Rb3KCu2As2 in Pm (on the lattice of Rb3KCu2P2) was studied in r²SCAN, where its electron effective mass equals 0.42 m_0.

C6H18N8O6Se2 in P-1 was studied in OFR2, where its electron effective mass equals 2.14 m_0.

Within sX-LDA, GeN2Na2 in C2/m is found to have an electron effective mass of 0.29 m_0.

BiCsLiTl in R3m was studied in LDA (remark: doubtful: the gap is so narrow that the bands may be inverted), where its electron effective mass equals 0.24 m_0.

C8H8OSe2 in P-1 (at 2 GPa) was studied in LDA (remark: doubtful), where its electron effective mass equals 3.47 m_0.

Within LDA, AsCsNaRb in P63mc (2 GPa) is found to have an electron effective mass of 0.13 m_0.

Pb4Sn2S3Te3 in P3m1 was studied in r²SCAN, where its electron effective mass equals 0.15 m_0.

Within GGA-PBEsol, KLiTlAs in R3m is found to have an electron effective mass of 0.30 m_0.

Within GGA-PBEsol, Ge4SSeTe2 in R3m (R3m ordered phase, 30% dissimilar pairs) is found to have an electron effective mass of 0.18 m_0.

ordered GeS0.25Se0.75 in Pm (+2% axial strain in the [010] direction) was studied in rev-vdW-DF2, where its electron effective mass equals 0.24 m_0.

Within GGA-PBEsol, AlB2Ga2P5 in R3m (+1% axial strain in the [0001] direction) is found to have an electron effective mass of 0.39 m_0.

Within GGA-PBEsol, SeSnTe4Zn4 in Cm is found to have an electron effective mass of 0.67 m_0.

C2H4N2O2 in P21/c was studied in r²SCAN+D3(BJ), where its electron effective mass equals 1.26 m_0.

AgAlHg2S4 in I-42m was studied in GGA-PBEsol, where its electron effective mass equals 0.09 m_0.

pyrochlore bismuth pyrostannate (+1% (110) biaxial strain) was studied in HLE16 (remark: doubtful), where its electron effective mass equals 5.64 m_0.

Within rVV10, alpha-krypton(II) fluoride in I4/mmm (1 GPa) is found to have an electron effective mass of 0.92 m_0.